First-principles data

Q: What does r²SCAN give for Al2La5 (Ibam)?
A: The hyperbolic window width is 0.00 eV and the mean imaginary part of the interband dielectric function from 800 to 2500 nm is 49.